{"compound": "aqueous conversion of [Zr(C4H3O6)(OH)(H2O)4] (dodecahedral, singlet, ligand bound by 1 alcohol O and 2 carboxyl O, protonated at alcohol O) to [Zr(C4H3O6)(OH)(H2O)3] (pentagonal bipyramidal, singlet, ligand bound by 1 alcohol O and 2 carboxyl O, protonated at alcohol O)", "system": "balanced by liquid water; ligand, in any protonation state: L-tartrate", "method": "ωB97M-V/SMD//B3LYP-D4 with 12 explicit outer waters and a learned potential's vibrations", "remark": "not checked against measurements; unsure by about 10 kJ/mol", "standard free energy change ΔG° at 25 °C [kJ/mol]": 0.0}
{"compound": "aqueous conversion of [Ni(C6H5O7)(OH)(H2O)2]²⁻ (octahedral, triplet, ligand bound by 1 alcohol OH and 2 carboxyl O, protonated at coordinated alcohol O) to [Ni(C6H5O7)(OH)(H2O)3]²⁻ (octahedral, triplet, ligand bound by 1 alcohol OH and 1 carboxyl O, protonated at coordinated alcohol O)", "system": "balanced by liquid water; ligand, in any protonation state: citrate", "method": "LC-ωPBE-D3(BJ)/SMD//B3LYP-D4 with no outer waters", "remark": "not checked against measurements", "standard free energy change ΔG° at 25 °C [kJ/mol]": 37.8}
{"compound": "the aqueous conversion of [Mn(H2O)6]²⁺ (octahedral, sextet) to [Mn(H2O)5]²⁺ (trigonal bipyramidal, sextet)", "system": "balanced by liquid water", "method": "LC-ωPBE-D3(BJ)/SMD//B3LYP-D4 with no outer waters", "remark": "not checked against measurements", "standard free energy change ΔG° at 25 °C [kJ/mol]": 13.6}
{"compound": "aqueous conversion of [In(C4H5O4)(OH)(H2O)4]⁺ (octahedral, singlet, ligand bound by 1 carboxyl O, protonated at carboxyl O) to [In(C4H5O4)(OH)(H2O)3]⁺ (octahedral, singlet, ligand bound by 2 carboxyl O, protonated at carboxyl O)", "system": "balanced by liquid water; ligand, in any protonation state: succinate", "method": "LC-ωPBE-D3(BJ)/SMD//B3LYP-D4 with no outer waters", "remark": "not checked against measurements", "standard free energy change ΔG° at 25 °C [kJ/mol]": -7.9}
{"compound": "aqueous conversion of [La(C2H4NO2)(H2O)8]²⁺ (tricapped trigonal prismatic, singlet, ligand bound by 1 carboxyl O) to [La(C2H4NO2)(H2O)7]²⁺ (dodecahedral, singlet, ligand bound by 1 carboxyl O)", "system": "balanced by liquid water; ligand, in any protonation state: glycinate", "method": "ωB97M-V/SMD//B3LYP-D4 with no outer waters", "remark": "not checked against measurements", "standard free energy change ΔG° at 25 °C [kJ/mol]": -7.5}
{"compound": "aqueous conversion of [Zr(C2H4NO2)2(OH)2(H2O)2] (dodecahedral, singlet, ligand bound by 2 amine N and 2 carboxyl O) to [Zr(C2H4NO2)(C2H5NO2)(OH)3(H2O)] (octahedral, singlet, ligand bound by 2 carboxyl O, protonated at amine N)", "system": "balanced by liquid water; ligand, in any protonation state: glycinate", "method": "ωB97M-V/SMD//B3LYP-D4 with 12 explicit outer waters and a learned potential's vibrations", "remark": "not checked against measurements; unsure by about 10 kJ/mol", "standard free energy change ΔG° at 25 °C [kJ/mol]": 29.0}
{"compound": "the aqueous conversion of [InF2(H2O)4]⁺ (octahedral, singlet) to [InF2(H2O)5]⁺ (pentagonal bipyramidal, singlet)", "system": "balanced by liquid water", "method": "r2SCAN-D4/SMD//B3LYP-D4 with no outer waters", "remark": "not checked against measurements; a structure keeps a stray imaginary mode", "standard free energy change ΔG° at 25 °C [kJ/mol]": 13.5}
{"compound": "the aqueous conversion of [Cu(C6H6NO6)(H2O)]²⁻ (roughly tetrahedral, singlet, ligand bound by 1 amine N and 2 carboxyl O) to [Cu(C6H6NO6)]²⁻ (tetrahedral, singlet, ligand bound by 1 amine N and 3 carboxyl O)", "system": "balanced by liquid water; ligand, in any protonation state: nitrilotriacetate", "method": "ωB97M-V/SMD//B3LYP-D4 with no outer waters", "remark": "not checked against measurements", "standard free energy change ΔG° at 25 °C [kJ/mol]": 0.4}